DFT results

pristine Ru(0001) slab, band of the antisymmetric deformation of CH3 bonded to three Ru (2 modes per cell) at the reacting site after the step NMe2* → NMe* + CH3* (earlier: NMe2 is adsorbed alone), cell area 1.0 nm² by r2SCAN+rVV10 (remark: such values missed their lab check in r2SCAN+rVV10; the product may have lower forms) => intensity-weighted harmonic frequency ΣI_iω_i/ΣI_i 1321 cm-1, ν̃_harm with H replaced by ²H 959 cm-1
rutile GeO2, vacancy–aluminum defect pair (Va_{O}–Al_{Ge}), charge 0, spin 1/2, about C2v symmetry, nucleus: O with 3 Ge at 1.88 to 1.91 Å, 3.28 Å from the atom with the most spin, mean of 4 alike by HSE06 (remark: this charge is never the stable one) => PAW-sphere p spin population of the atom 0.005 electrons
anatase TiO2, vacant titanium site, total spin moment of 1 μB in the -1 charge state and 0 μB in the -2 charge state, with a metastable structure in the -1 charge state by DD-r2SCAN (remark: one charge is never the lowest (negative U)) => mass-weighted atomic displacement between the relaxed -1 and -2 charge states 4.17 amu^½ Å, maximum displacement of any atom between the q = -1 and q = -2 geometries 0.56 Å
β-Si3N4 (0001) facet functionalized with NH2 at 6.0/nm² and NH at 6.0/nm², O atom (in C5CrO5; bonded to C; 5.1 Å above the adsorbate-free surface's top heavy atom) of the adsorbed product of the step Cr(CO)6 → Cr(CO)5* + CO, areal coverage of 0.67 per square nanometer by r2SCAN ΔSCF on r2SCAN+rVV10 geometries (remark: its lab check passed, but had no case like this; the product may have lower forms) => binding energy Eb of the oxygen 1s level with respect to the vacuum level of the surface without adsorbates (calibrated to one measured line) 536.81 eV
amorphous In-Ga oxide (In:Ga = 1:2), O atom (of those within 4 Å) whose 1s level changes most at an O vacancy (charge +2) by HSE06 on r2SCAN geometries (remark: such values missed their lab check; a learned potential made the glass; some sites include a lasting rearrangement of the glass) => mean absolute nuclear quadrupole coupling constant C_Q of oxygen-17 across the 6 sites bonded to 2 indium and 2 gallium neighbours 1.80 MHz, mean absolute nuclear quadrupole coupling constant C_Q of oxygen-17 across the 16 sites bonded to 1 indium and 2 gallium neighbours 5.51 MHz
free-standing HfO2 slab (parent phase: polar orthorhombic Pca21, orientation: (111), cation layers: 6), polar axis c, with 1 × (OH⁻ added on the positive face and H⁺ added on the negative face), doped with 1 Si for Hf per 45 Å² cell, dopants in the outermost cation layer at the polarization's negative face by one-shot HSE06 on r2SCAN+rVV10 orbitals and geometries (remark: the same calculation in r2SCAN+rVV10 missed its lab check; includes a lasting rearrangement of the host) => segregation energy relative to the film center (negative = favorable) -1.356 eV per Si
Al(C2H5)F2* → Al(C2H5)F* + F* on the Al-terminated NiAl(100) surface by rev-vdW-DF2 (remark: this method missed its lab check) => energy barrier for the surface reaction from the adsorbed initial state 0.42 eV, transition-state energy relative to the gas-phase reactant -2.14 eV
monoclinic ZrO2 (P21/c), fluorine–chlorine defect pair (F_{O}–Cl_{O}), charge +1, spin 1/2, on the O site with 3 Zr at a mean 2.09 Å and the O site with 3 Zr at a mean 2.09 Å, about C1 symmetry, nucleus: Zr with 7 O at 2.05 to 2.28 Å, 3.18 Å from the atom with the most spin by r2SCAN on HSE06 geometries (remark: hardly checked against measurements for such a metal; the orbital term is left out, and may be large; the isotropic part lacks core polarization; in a test radical the isotropic part was over 25% off the all-electron value) => axial hyperfine parameter b of ⁹¹Zr (defined by A∥ = a + 2b) -4.10 MHz